Relaxed structures from a DFT study of a regular Al-O bond near the interface of Al2O3 on GaN(0001)

They can include metastable forms and reference structures, such as a clean host or a free molecule. Learned potentials proposed many of the starting structures, and made any amorphous part.

A reaction's end (Al52Ga75H6N75O79), relaxed in r2SCAN:
287
Lattice="11.4785 0 0 -0.4415 11.47 0 -0.3313 -0.3754 23.6772" pbc="T T T"
N 7.852 5.495 0.042
N 0.794 10.072 0.038
N 8.733 2.458 0.117
N 2.515 3.998 0.063
N 10.942 4.783 0.141
N 6.535 0.17 0.234
N 4.742 6.26 0.178
N 6.958 8.555 0.154
N 3.902 9.356 0.189
N 0.32 1.681 0.258
N 1.677 7.052 0.257
N 10.034 7.831 0.3
N 9.152 10.891 0.282
Ga 5.152 1.48 0.671
Ga 2.155 2.189 0.705
Ga 7.342 3.737 0.678
Ga 4.301 4.46 0.749
Ga 2.542 10.618 0.744
Ga 10.459 3.008 0.797
Ga 1.22 5.233 0.804
Ga 9.562 6.003 0.815
Ga 6.55 6.75 0.777
Ga 3.473 7.568 0.824
Ga 0.335 8.346 0.84
Ga 5.663 9.826 0.829
Ga 10.962 11.32 0.815
Ga 8.295 0.73 0.854
Ga 8.676 9.088 0.89
N 5.178 1.438 2.663
N 2.109 2.198 2.678
N 10.489 2.972 2.742
N 7.386 3.726 2.678
N 4.298 4.485 2.713
N 1.221 5.257 2.746
N 6.524 6.785 2.736
N 2.534 10.617 2.709
N 8.281 0.689 2.781
N 9.602 6.013 2.762
N 3.429 7.559 2.76
N 0.346 8.323 2.773
N 8.715 9.09 2.812
N 5.642 9.852 2.765
N 10.947 11.363 2.754
Ga 3.426 0.931 3.345
Ga 5.631 3.211 3.334
Ga 6.5 0.182 3.369
Ga 0.347 1.692 3.361
Ga 8.714 2.482 3.381
Ga 2.542 3.971 3.366
Ga 10.934 4.749 3.396
Ga 7.83 5.495 3.368
Ga 4.755 6.268 3.359
Ga 1.666 7.037 3.397
Ga 10.049 7.801 3.396
Ga 6.948 8.566 3.41
Ga 3.863 9.353 3.374
Ga 0.791 10.104 3.408
Ga 9.17 10.881 3.407
N 6.51 0.177 5.319
N 3.417 0.929 5.304
N 0.339 1.687 5.32
N 8.729 2.464 5.335
N 5.635 3.218 5.295
N 2.533 3.977 5.324
N 10.934 4.745 5.347
N 7.839 5.51 5.319
N 4.752 6.283 5.313
N 1.656 7.035 5.344
N 10.053 7.802 5.345
N 3.86 9.35 5.325
N 0.776 10.097 5.35
N 6.958 8.583 5.352
N 9.174 10.876 5.353
Ga 4.309 4.493 5.929
Ga 11.382 -0.091 5.993
Ga 8.278 0.676 5.971
Ga 5.178 1.442 5.95
Ga 2.096 2.193 5.975
Ga 10.5 2.957 5.981
Ga 7.396 3.732 5.961
Ga 1.216 5.254 5.99
Ga 9.601 6.018 5.971
Ga 6.522 6.79 5.955
Ga 3.424 7.56 5.952
Ga 0.336 8.313 5.991
Ga 8.736 9.086 5.981
Ga 5.626 9.866 5.963
Ga 2.537 10.622 5.976
N -0.085 -0.105 7.947
N 8.282 0.664 7.923
N 5.167 1.445 7.897
N 2.088 2.192 7.936
N 10.508 2.946 7.941
N 7.403 3.733 7.912
N 4.309 4.505 7.872
N 9.597 6.014 7.921
N 6.533 6.81 7.899
N 3.418 7.567 7.9
N 0.338 8.304 7.943
N 8.755 9.085 7.929
N 5.624 9.88 7.91
N 2.523 10.62 7.922
N 1.208 5.254 7.96
Ga 8.73 2.445 8.548
Ga 5.624 3.225 8.513
Ga 2.564 3.973 8.535
Ga 4.761 6.296 8.49
Ga 6.968 8.614 8.522
Ga 3.855 9.357 8.538
Ga 6.5 0.201 8.566
Ga 3.416 0.921 8.578
Ga 0.335 1.66 8.622
Ga 10.895 4.742 8.581
Ga 7.833 5.524 8.564
Ga 1.67 7.049 8.575
Ga 10.055 7.782 8.587
Ga 0.779 10.076 8.612
Ga 9.185 10.874 8.584
N 5.62 3.244 10.444
N 4.774 6.319 10.412
N 6.472 0.258 10.517
N 3.392 0.912 10.533
N 8.735 2.448 10.486
N 2.596 3.971 10.493
N 7.804 5.53 10.528
N 10.057 7.749 10.539
N 6.976 8.668 10.454
N 3.846 9.371 10.475
N 9.207 10.884 10.531
N 0.329 1.625 10.612
N 10.868 4.739 10.556
N 1.692 7.023 10.559
N 0.789 10.011 10.575
Ga 7.386 3.713 11.05
Ga 1.219 5.209 10.999
Ga 10.472 2.923 11.145
Ga 4.369 4.557 11.066
Ga 6.501 6.87 11.077
Ga 3.483 7.588 11.084
Ga 8.764 9.107 11.095
Ga 5.618 9.928 11.069
Ga 8.271 0.666 11.188
Ga 5.119 1.52 11.185
Ga 2.108 2.202 11.161
Ga 0.329 8.228 11.248
Ga 2.527 10.598 11.204
Ga 9.529 6.018 11.278
Ga -0.519 11.262 11.304
H 8.304 0.605 12.722
O 1.111 5.01 12.831
O 6.576 7.394 12.841
O 7.316 3.346 12.872
O 4.798 4.794 12.904
O 3.888 7.528 12.885
O 9.069 8.965 12.923
O 5.312 10.03 12.879
O 4.703 1.978 12.975
O 1.845 2.418 12.989
O 10.417 2.999 13.088
O 9.037 6.136 13.139
O 0.217 7.831 13.143
O -0.254 10.7 13.101
O 2.541 10.804 13.08
Al 8.137 7.676 13.666
Al 5.618 3.327 13.75
Al 0.563 3.552 13.774
Al 5.292 8.422 13.805
Al 8.745 2.915 13.889
Al 4.057 6.083 13.899
Al 0.856 6.371 13.922
Al 4.134 10.935 13.968
Al 10.566 9.188 14.077
Al 1.136 11.079 14.314
Al 2.954 2.347 14.398
O 2.453 6.184 14.73
O 8.691 1.345 14.756
O 6.963 8.643 14.846
O -0.255 5.258 14.851
Al 9.368 5.755 14.917
O 5.589 0.488 14.999
O 4.153 3.597 14.98
O 4.265 9.451 14.98
O 5.078 6.876 15.072
O 9.633 7.648 15.101
O 0.479 0.739 15.22
O 3.137 0.694 15.158
O 6.676 2.988 15.22
O 8.974 4.049 15.17
O 0.705 9.544 15.216
O 9.454 10.272 15.217
O 1.454 3.095 15.292
Al 10.195 0.526 15.376
Al 7.063 1.191 15.59
O 7.537 5.973 15.669
Al 7.967 9.665 15.924
Al 6.501 7.347 16.126
Al 7.456 4.248 16.272
Al 4.545 0.854 16.494
Al 2.489 6.525 16.461
Al 0.704 2.029 16.616
O 7.274 11.112 16.56
Al 4.326 3.962 16.707
Al -0.1 5.195 16.65
Al 4.107 9.195 16.67
O 10.375 1.574 16.791
O 0.767 6.718 16.788
O 2.673 8.219 16.833
Al 0.956 8.899 16.853
O 9.759 5.869 16.96
Al 9.584 7.647 17.032
O 7.95 8.31 17.083
O 6.18 1.464 17.208
O 3.828 2.362 17.269
O 5.906 4.529 17.35
O 3.191 5.207 17.391
O 5.352 8.081 17.359
O 10.731 8.929 17.435
O 0.179 3.678 17.472
O 4.019 10.779 17.475
O 8.505 3.858 17.752
Al 9.517 2.474 18.002
Al 7.153 0.369 18.077
O 1.556 1.391 18.11
O 1.539 9.782 18.426
O 8.513 1.189 18.737
Al 9.048 5.393 18.689
Al 3.286 2.3 18.952
O 9.667 7.248 19.013
Al 1.58 -0.075 19.144
Al 5.079 7.683 19.063
Al 10.291 9.345 19.115
Al 5.883 4.635 19.177
Al 0.319 3.546 19.342
O 5.936 10.801 19.264
O -0.602 11.063 19.314
O 10.562 2.271 19.439
O 2.155 3.671 19.375
O 10.696 5.005 19.4
Al 2.925 5.325 19.369
O 4.642 6.013 19.389
O 1.646 6.633 19.418
O 3.754 8.817 19.434
O 8.706 10.152 19.371
Al 4.127 10.65 19.377
O 3.417 0.584 19.598
Al 1.95 8.434 19.645
Al 9.889 0.545 19.679
O 4.81 3.264 19.663
O 7.522 5.21 19.698
Al -0.225 6.688 19.83
O 6.505 8.1 19.939
Al 7.14 9.684 19.866
O 0.113 8.508 20.089
O 1.245 11.03 21.089
H 0.555 1.074 21.327
H 0.261 1.757 21.308
O 6.727 2.088 21.341
O 0.535 3.765 21.28
O 3.053 5.152 21.295
O 4.012 10.6 21.338
O 9.319 0.65 21.404
O 3.392 2.273 21.544
Al 5.229 2.938 21.541
O 5.797 4.769 21.534
O 2.055 8.547 21.482
O 8.958 3.865 21.582
Al 7.589 5.132 21.646
O 10.754 6.335 21.561
O 7.255 9.757 21.637
Al 3.189 0.428 21.668
O 8.007 6.918 21.731
O 4.841 7.63 21.744
Al 2.233 3.657 21.84
O 10.028 9.263 21.75
Al 0.498 9.518 21.77
Al 8.337 2.142 21.909
Al 10.588 4.551 21.946
Al 6.629 8.074 21.892
Al 4.479 5.893 21.998
Al 3.665 8.979 22.011
Al 8.773 10.49 22.137
Al 9.605 7.538 22.154
H 6.239 -0.24 22.89
H -0.049 1.289 22.918
H 1.353 6.708 22.914
N 3.083 0.502 23.644
N 5.251 2.86 23.647

A reaction's end (Al52Ga75H6N75O79), relaxed in r2SCAN:
287
Lattice="11.4785 0 0 -0.4415 11.47 0 -0.3313 -0.3754 23.6772" pbc="T T T"
N 5.576 3.219 0.004
N 8.717 2.419 0.146
N 2.518 4.001 0.067
N 10.938 4.73 0.145
N 7.841 5.424 0.092
N 0.792 10.068 0.066
N 6.532 0.148 0.245
N 0.334 1.664 0.203
N 4.735 6.266 0.182
N 1.667 7.039 0.245
N 6.956 8.537 0.154
N 3.895 9.359 0.178
N 9.169 10.844 0.249
N 10.004 7.725 0.405
Ga 5.161 1.465 0.693
Ga 2.155 2.188 0.695
Ga 7.327 3.686 0.728
Ga 8.307 0.673 0.844
Ga 10.46 2.958 0.792
Ga 4.303 4.458 0.757
Ga 1.21 5.217 0.807
Ga 6.556 6.725 0.776
Ga 3.463 7.568 0.821
Ga 0.319 8.32 0.821
Ga 5.664 9.806 0.835
Ga 2.551 10.617 0.767
Ga 10.952 11.317 0.8
Ga 9.546 5.892 0.896
Ga 8.675 9.066 0.893
N 5.177 1.418 2.679
N 2.106 2.186 2.671
N 10.492 2.94 2.741
N 7.382 3.694 2.717
N 4.296 4.475 2.722
N 1.214 5.242 2.749
N 6.523 6.765 2.742
N 2.533 10.606 2.72
N 10.943 11.351 2.746
N 8.284 0.658 2.779
N 9.596 5.964 2.819
N 3.422 7.549 2.757
N 0.341 8.308 2.764
N 8.712 9.071 2.819
N 5.637 9.831 2.77
Ga 6.503 0.161 3.374
Ga 3.422 0.921 3.351
Ga 0.349 1.67 3.365
Ga 8.716 2.448 3.387
Ga 5.622 3.192 3.351
Ga 2.539 3.959 3.365
Ga 10.939 4.71 3.417
Ga 7.814 5.467 3.395
Ga 4.751 6.259 3.361
Ga 1.658 7.026 3.395
Ga 10.046 7.777 3.392
Ga 6.947 8.546 3.415
Ga 3.861 9.339 3.382
Ga 0.783 10.087 3.401
Ga 9.172 10.859 3.412
N 6.51 0.162 5.324
N 3.414 0.917 5.309
N 0.34 1.671 5.324
N 8.729 2.445 5.343
N 5.631 3.204 5.309
N 2.531 3.965 5.325
N 7.831 5.494 5.34
N 4.748 6.274 5.316
N 1.652 7.023 5.343
N 10.051 7.786 5.346
N 3.858 9.339 5.33
N 0.774 10.083 5.346
N 10.936 4.723 5.363
N 6.955 8.569 5.358
N 9.174 10.86 5.358
Ga 4.307 4.483 5.931
Ga 8.277 0.658 5.978
Ga 5.177 1.426 5.955
Ga 2.095 2.182 5.978
Ga 10.499 2.937 5.989
Ga 7.395 3.713 5.97
Ga 1.217 5.243 5.994
Ga 9.6 6.003 5.974
Ga 6.518 6.779 5.963
Ga 3.42 7.55 5.953
Ga 0.332 8.3 5.99
Ga 8.735 9.07 5.983
Ga 5.626 9.853 5.97
Ga 2.532 10.609 5.976
Ga 10.94 11.363 5.994
N -0.087 -0.115 7.948
N 8.28 0.652 7.931
N 5.166 1.435 7.901
N 2.088 2.183 7.938
N 10.508 2.936 7.947
N 7.405 3.722 7.921
N 4.31 4.499 7.874
N 9.597 6.006 7.924
N 6.533 6.803 7.905
N 3.417 7.561 7.899
N 0.335 8.296 7.944
N 8.753 9.075 7.933
N 5.623 9.872 7.918
N 2.521 10.612 7.924
N 1.208 5.247 7.962
Ga 5.624 3.215 8.512
Ga 2.565 3.967 8.531
Ga 4.76 6.292 8.488
Ga 6.967 8.606 8.53
Ga 3.854 9.35 8.541
Ga 6.498 0.193 8.575
Ga 3.417 0.912 8.579
Ga 0.334 1.649 8.619
Ga 8.73 2.434 8.553
Ga 10.895 4.734 8.58
Ga 7.833 5.517 8.568
Ga 1.67 7.045 8.575
Ga 10.053 7.773 8.591
Ga 0.778 10.068 8.613
Ga 9.184 10.863 8.588
N 5.621 3.238 10.444
N 4.775 6.322 10.407
N 6.467 0.259 10.53
N 3.393 0.907 10.535
N 8.738 2.441 10.491
N 2.6 3.969 10.485
N 7.806 5.527 10.533
N 10.056 7.746 10.542
N 6.974 8.664 10.462
N 3.845 9.369 10.478
N 9.206 10.879 10.534
N 0.328 1.619 10.606
N 10.871 4.738 10.556
N 1.694 7.023 10.558
N 0.788 10.009 10.575
Ga 7.389 3.709 11.043
Ga 1.223 5.208 10.988
Ga 2.106 2.199 11.143
Ga 10.478 2.921 11.139
Ga 4.373 4.559 11.05
Ga 6.5 6.865 11.088
Ga 3.485 7.585 11.088
Ga 8.761 9.103 11.103
Ga 5.617 9.925 11.074
Ga 8.271 0.661 11.194
Ga 5.11 1.524 11.193
Ga 0.328 8.227 11.245
Ga 2.526 10.593 11.204
Ga 9.53 6.016 11.285
Ga -0.52 11.26 11.303
H 8.306 0.593 12.727
O 1.137 5.017 12.82
O 7.325 3.338 12.864
O 4.848 4.826 12.868
O 6.582 7.388 12.853
O 3.902 7.523 12.887
O 9.064 8.97 12.932
O 5.309 10.028 12.884
O 4.665 2.033 12.987
O 1.848 2.415 12.967
O 10.437 3.007 13.081
O 9.052 6.141 13.145
O 0.216 7.839 13.14
O -0.254 10.707 13.103
O 2.545 10.802 13.081
Al 5.636 3.367 13.736
Al 8.143 7.671 13.682
Al 0.59 3.557 13.756
Al 5.295 8.421 13.808
Al 8.767 2.931 13.871
Al 4.073 6.068 13.897
Al 0.869 6.38 13.903
Al 4.134 10.931 13.978
Al 10.562 9.193 14.08
Al 3.012 2.364 14.336
Al 1.141 11.083 14.307
O 8.707 1.368 14.747
O 2.461 6.214 14.715
O -0.231 5.274 14.842
O 4.147 3.699 14.935
Al 9.393 5.772 14.934
O 6.957 8.646 14.855
O 5.607 0.5 14.975
O 4.268 9.451 14.988
O 3.17 0.717 15.14
O 8.963 4.07 15.147
O 5.065 6.872 15.094
O 9.61 7.668 15.113
O 0.511 0.752 15.217
O 6.659 3.007 15.217
O 0.706 9.545 15.213
O 9.473 10.296 15.221
O 1.497 3.116 15.258
Al 10.221 0.552 15.36
Al 7.077 1.207 15.568
O 7.543 6.001 15.684
Al 7.985 9.667 15.907
Al 6.491 7.361 16.143
Al 7.456 4.268 16.254
Al 2.528 6.582 16.431
Al 4.565 0.888 16.474
O 7.287 11.12 16.529
Al 0.742 2.085 16.582
Al -0.058 5.234 16.637
O 10.415 1.635 16.749
Al 4.319 4.035 16.666
Al 4.123 9.228 16.681
O 0.793 6.782 16.755
Al 0.943 8.839 16.821
O 9.786 5.848 16.922
O 2.682 8.268 16.862
Al 9.533 7.61 17.106
O 7.934 8.347 17.107
O 6.199 1.476 17.192
O 3.864 2.425 17.209
O 5.897 4.584 17.323
O 3.179 5.268 17.392
O 5.343 8.098 17.376
O 10.717 8.893 17.418
O 0.237 3.722 17.454
O 4.024 10.813 17.468
O 8.504 3.849 17.726
Al 7.175 0.373 18.044
Al 9.527 2.472 17.974
O 1.625 1.506 18.09
O 1.434 9.81 18.473
O 8.548 1.171 18.693
Al 9.047 5.331 18.706
Al 3.316 2.374 18.89
O 9.598 7.118 18.987
Al 10.442 9.613 18.975
Al 1.649 0.061 19.139
Al 5.851 4.655 19.14
Al 5.078 7.729 19.092
O -0.116 -0.19 19.173
O 5.987 10.793 19.228
Al 0.349 3.535 19.327
O 10.554 2.314 19.428
O 2.172 3.739 19.381
O 10.722 4.976 19.416
Al 2.881 5.408 19.384
O 4.616 6.055 19.404
O 3.741 8.876 19.441
Al 4.178 10.709 19.374
O 3.501 0.663 19.531
O 1.562 6.745 19.468
O 8.82 10.176 19.482
O 4.803 3.295 19.632
Al 9.899 0.63 19.728
O 7.492 5.121 19.705
Al 1.92 8.523 19.671
Al -0.325 6.7 19.864
O 6.531 8.126 19.94
Al 7.202 9.707 19.887
O -0.09 8.641 20.195
O 1.725 -0.131 21.046
H 10.19 8.752 21.029
O 6.691 2.131 21.345
O 0.53 3.604 21.296
O 2.982 5.225 21.31
O 4.041 10.678 21.328
O 9.229 0.701 21.389
Al 5.202 2.969 21.543
O 2.01 8.793 21.453
O 3.428 2.34 21.562
O 8.931 3.813 21.597
O 5.714 4.759 21.567
Al 7.504 5.006 21.647
O 10.689 6.224 21.582
Al 3.259 0.531 21.679
O 4.803 7.673 21.721
O 9.498 8.791 21.735
O 7.188 9.832 21.651
Al 2.224 3.677 21.845
O 7.818 6.754 21.779
Al 0.565 9.886 21.84
H 10.588 10.735 21.764
Al 8.285 2.12 21.945
Al 10.584 4.425 21.938
Al 6.616 8.104 21.884
Al 4.441 5.932 22.003
Al 3.668 9.055 21.997
Al 8.847 10.468 22.076
Al 9.414 7.176 22.312
H 6.25 -0.273 22.902
H -0.039 1.255 22.859
H 1.336 6.683 22.902
N 3.093 0.501 23.647

A reaction's end (Al52Ga75H6N75O79), relaxed in r2SCAN:
287
Lattice="11.4785 0 0 -0.4415 11.47 0 -0.3313 -0.3754 23.6772" pbc="T T T"
N 7.852 5.495 0.044
N 0.794 10.072 0.041
N 8.732 2.458 0.118
N 2.515 3.998 0.065
N 10.942 4.783 0.143
N 6.535 0.17 0.235
N 4.742 6.26 0.18
N 6.958 8.555 0.156
N 3.902 9.356 0.191
N 0.32 1.681 0.261
N 1.677 7.052 0.259
N 10.034 7.831 0.302
N 9.152 10.891 0.284
Ga 5.152 1.48 0.673
Ga 2.155 2.189 0.707
Ga 7.342 3.737 0.68
Ga 2.542 10.618 0.746
Ga 10.459 3.008 0.8
Ga 4.301 4.46 0.751
Ga 1.22 5.233 0.806
Ga 9.562 6.004 0.817
Ga 6.55 6.75 0.779
Ga 3.473 7.568 0.826
Ga 0.335 8.346 0.843
Ga 5.663 9.826 0.831
Ga 10.962 11.32 0.817
Ga 8.295 0.73 0.856
Ga 8.675 9.088 0.892
N 5.178 1.438 2.664
N 2.109 2.199 2.68
N 10.489 2.972 2.744
N 7.386 3.726 2.68
N 4.298 4.485 2.714
N 1.221 5.257 2.748
N 6.523 6.785 2.738
N 2.534 10.617 2.711
N 8.281 0.69 2.783
N 9.602 6.013 2.764
N 3.429 7.559 2.761
N 0.346 8.323 2.776
N 8.715 9.09 2.814
N 5.641 9.852 2.767
N 10.947 11.364 2.756
Ga 3.426 0.931 3.347
Ga 5.631 3.211 3.336
Ga 6.5 0.182 3.372
Ga 0.347 1.692 3.363
Ga 8.714 2.482 3.383
Ga 2.542 3.971 3.368
Ga 10.934 4.749 3.398
Ga 7.83 5.495 3.37
Ga 4.755 6.268 3.361
Ga 1.666 7.037 3.399
Ga 10.049 7.801 3.398
Ga 6.948 8.566 3.412
Ga 3.863 9.353 3.376
Ga 0.791 10.104 3.41
Ga 9.17 10.881 3.409
N 6.51 0.177 5.321
N 3.417 0.929 5.306
N 0.339 1.687 5.322
N 8.728 2.465 5.337
N 5.635 3.218 5.297
N 2.532 3.977 5.326
N 10.934 4.745 5.349
N 7.839 5.51 5.321
N 4.752 6.283 5.315
N 1.656 7.035 5.346
N 10.053 7.803 5.347
N 3.86 9.351 5.327
N 6.958 8.583 5.354
N 0.776 10.098 5.352
N 9.173 10.876 5.355
Ga 4.309 4.493 5.931
Ga 11.382 -0.091 5.995
Ga 8.278 0.676 5.973
Ga 5.178 1.442 5.952
Ga 2.096 2.193 5.977
Ga 10.499 2.957 5.983
Ga 7.396 3.732 5.963
Ga 1.216 5.254 5.993
Ga 9.601 6.018 5.973
Ga 6.522 6.79 5.957
Ga 3.424 7.561 5.954
Ga 0.336 8.313 5.993
Ga 8.736 9.086 5.983
Ga 5.626 9.866 5.965
Ga 2.537 10.622 5.978
N -0.086 -0.105 7.949
N 8.282 0.664 7.925
N 5.167 1.445 7.899
N 2.088 2.192 7.938
N 10.508 2.946 7.943
N 7.403 3.733 7.914
N 4.309 4.505 7.874
N 9.597 6.014 7.923
N 6.533 6.81 7.901
N 3.418 7.567 7.902
N 0.337 8.304 7.945
N 8.755 9.085 7.931
N 5.624 9.88 7.912
N 2.523 10.62 7.924
N 1.208 5.254 7.962
Ga 5.624 3.225 8.515
Ga 2.564 3.974 8.537
Ga 4.76 6.296 8.492
Ga 6.967 8.614 8.524
Ga 3.855 9.357 8.54
Ga 6.5 0.201 8.568
Ga 3.416 0.921 8.58
Ga 0.335 1.66 8.624
Ga 8.729 2.446 8.55
Ga 10.895 4.742 8.582
Ga 7.833 5.524 8.566
Ga 1.67 7.049 8.578
Ga 10.055 7.782 8.589
Ga 0.779 10.076 8.614
Ga 9.184 10.874 8.586
N 5.62 3.244 10.446
N 4.773 6.319 10.414
N 6.471 0.258 10.519
N 3.392 0.912 10.534
N 8.735 2.448 10.489
N 2.596 3.971 10.495
N 7.804 5.53 10.53
N 10.057 7.749 10.541
N 6.976 8.668 10.456
N 3.846 9.371 10.477
N 9.207 10.884 10.533
N 0.329 1.625 10.614
N 10.868 4.74 10.558
N 1.692 7.023 10.56
N 0.789 10.012 10.576
Ga 1.219 5.209 11.001
Ga 10.472 2.924 11.147
Ga 7.386 3.714 11.052
Ga 4.369 4.557 11.068
Ga 6.501 6.87 11.078
Ga 3.483 7.588 11.086
Ga 8.763 9.107 11.097
Ga 5.618 9.928 11.071
Ga 8.27 0.666 11.19
Ga 5.118 1.52 11.187
Ga 2.108 2.201 11.162
Ga 0.329 8.228 11.25
Ga 2.527 10.598 11.205
Ga 9.529 6.018 11.28
Ga -0.519 11.263 11.306
H 8.303 0.604 12.724
O 1.111 5.01 12.832
O 6.575 7.394 12.842
O 7.316 3.345 12.874
O 4.798 4.794 12.905
O 3.888 7.528 12.887
O 9.069 8.965 12.925
O 5.311 10.031 12.881
O 4.702 1.978 12.978
O 1.844 2.417 12.991
O 10.418 2.999 13.089
O 9.036 6.136 13.141
O 0.217 7.831 13.145
O -0.254 10.7 13.103
O 2.541 10.805 13.081
Al 8.136 7.676 13.667
Al 5.619 3.327 13.752
Al 0.564 3.551 13.775
Al 5.291 8.423 13.806
Al 8.745 2.915 13.89
Al 4.057 6.083 13.9
Al 0.857 6.371 13.922
Al 4.134 10.936 13.97
Al 10.566 9.188 14.078
Al 1.135 11.078 14.315
Al 2.956 2.346 14.398
O 2.453 6.184 14.731
O 8.691 1.346 14.759
O 6.963 8.644 14.848
O -0.255 5.259 14.853
Al 9.369 5.755 14.918
O 5.59 0.488 15
O 4.153 3.597 14.981
O 4.264 9.452 14.982
O 5.077 6.876 15.074
O 9.633 7.648 15.103
O 0.48 0.739 15.222
O 3.139 0.693 15.159
O 6.676 2.988 15.222
O 8.974 4.05 15.171
O 0.705 9.543 15.217
O 9.454 10.272 15.219
O 1.455 3.094 15.293
Al 10.195 0.526 15.378
Al 7.064 1.191 15.592
O 7.537 5.973 15.671
Al 7.967 9.665 15.925
Al 6.501 7.347 16.127
Al 7.457 4.249 16.273
Al 4.546 0.854 16.495
Al 2.49 6.525 16.462
Al 0.705 2.03 16.617
O 7.274 11.112 16.562
Al 4.327 3.962 16.709
Al -0.099 5.196 16.651
Al 4.108 9.195 16.671
O 10.376 1.575 16.793
O 0.768 6.718 16.789
O 2.674 8.219 16.834
Al 0.956 8.898 16.854
O 9.76 5.869 16.962
Al 9.584 7.647 17.033
O 7.95 8.311 17.084
O 6.18 1.465 17.21
O 3.828 2.363 17.27
O 5.906 4.529 17.352
O 3.191 5.208 17.393
O 5.352 8.081 17.36
O 10.731 8.928 17.436
O 0.181 3.679 17.473
O 4.019 10.78 17.477
O 8.505 3.859 17.754
Al 9.517 2.474 18.004
Al 7.154 0.369 18.079
O 1.557 1.391 18.111
O 1.539 9.782 18.428
O 8.514 1.19 18.739
Al 9.048 5.393 18.691
Al 3.286 2.301 18.953
O 9.667 7.247 19.014
Al 1.58 -0.075 19.145
Al 5.079 7.683 19.064
Al 10.291 9.345 19.116
Al 5.883 4.635 19.179
Al 0.319 3.547 19.343
O 5.936 10.802 19.266
O -0.602 11.063 19.314
O 10.562 2.271 19.44
O 2.155 3.672 19.377
O 10.697 5.006 19.401
Al 2.925 5.325 19.37
O 4.642 6.013 19.39
O 1.646 6.633 19.42
O 3.754 8.818 19.436
O 8.706 10.152 19.372
Al 4.127 10.65 19.378
O 3.417 0.584 19.599
Al 1.949 8.434 19.647
Al 9.889 0.545 19.68
O 4.81 3.264 19.665
O 7.522 5.21 19.7
Al -0.225 6.688 19.831
O 6.504 8.1 19.941
Al 7.141 9.684 19.867
O 0.112 8.508 20.09
O 1.244 11.031 21.091
H 0.556 1.075 21.326
H 0.26 1.757 21.305
O 6.728 2.088 21.343
O 0.535 3.766 21.282
O 3.054 5.152 21.297
O 4.012 10.6 21.34
O 9.32 0.65 21.406
O 3.392 2.273 21.546
Al 5.23 2.938 21.542
O 5.797 4.77 21.535
O 2.054 8.547 21.483
O 8.958 3.865 21.584
Al 7.589 5.132 21.648
O 10.754 6.335 21.562
O 7.255 9.757 21.639
Al 3.189 0.429 21.67
O 8.007 6.918 21.733
O 4.841 7.63 21.746
Al 2.233 3.658 21.842
O 10.028 9.263 21.752
Al 0.498 9.519 21.772
Al 8.337 2.142 21.911
Al 10.588 4.551 21.949
Al 6.629 8.074 21.893
Al 4.479 5.893 22
Al 3.665 8.979 22.012
Al 8.773 10.49 22.139
Al 9.604 7.538 22.156
H 6.239 -0.24 22.891
H -0.05 1.288 22.921
H 1.352 6.708 22.916
N 3.083 0.502 23.646
N 5.251 2.861 23.648
